Simulation summary

[ωB97M-V//ωB97X-D3(BJ)] gas-phase dissociative electron attachment e⁻ + Rh(Me-amd) → Rh + Me-amd⁻, Me-amd: N,N'-dimethylacetamidinato (remark: not checked against measurements; a ground state's spin is unsure; an atom's spin-orbit lowering may be too small): thermodynamic threshold (T = 0 K) = 1.33 eV